hybrid DFT (HSE06) gives Rb3LaSb2O6 in P-3m1 a calculated bandgap of 4.03 eV.
hybrid DFT (HSE06) predicts that Cd2Ge2SbAs3 in C2 has a calculated bandgap of 0.35 eV.